Crystal & System & Method & Mean coordination bond length ⟨Ru–O(phosphoryl)⟩ [Å] & Mean bond length ⟨Ru–O$_{w}$⟩ [Å] & Number of hydrogen bonds donated to outer-sphere water molecules & Hydrogen-bond number N$_{HB}$ (donor: outer waters, acceptor: solute) \\
\hline
[Ru(C$_{2}$H$_{6}$O$_{7}$P$_{2}$)(H$_{2}$O)$_{4}$] in aqueous solution & octahedral, singlet, ligand bound by 2 phosphoryl O, protonated at alcohol O and phosphoryl O ×2; ligand, in any protonation state: 1-hydroxyethane-1,1-diphosphonate & B3LYP-D4/C-PCM with 12 explicit outer waters & 2.147 & 2.158 & 8 & 8 \\